Computed values

According to RPBE, a Si dangling bond (backed by three Si, a centre of the Pb family) near the interface of Si₄O₅N₂/Si(001) (0.9 Å into the Si from interface 1, total charge 0, reaction: Si• + H2 → Si-H + H) (remark: one path at one site in one model; the released atom ends up bonded, not free; the reactants have a lower arrangement; the same calculation in HSE06 missed its lab check) has an E_a (forward) of 0.12 eV and a reaction energy, ΔE of -0.15 eV. At the HISS level, an interstitial H2 molecule in amorphous InGaZnO4 of low density (4.75 g/cm³) (mean over sites beside voids) (remark: a learned potential made the glass; not checked against measurements) shows a lowest single-hop barrier for H₂ dissociation into a metal-bound H and a hydroxyl in charge state 0 of 0.43 eV.